[r2SCAN+U] AgMnCl3 (space group Pm-3m, No. 221): enthalpy of formation = -0.99 eV/atom
[r2SCAN+rVV10] CuRe3Te4Br2 (space group P-1, No. 2): volume per atom = 26.3 Å^3/atom
[DFT-r2SCAN] PbHgO3 (space group R-3c, No. 167): volume per atom = 14.1 Å^3/atom
[r2SCAN+rVV10] AgHg4O4F (space group C2/c): mass density = 10.53 g/cm^3, cohesive energy = 2.43 eV/atom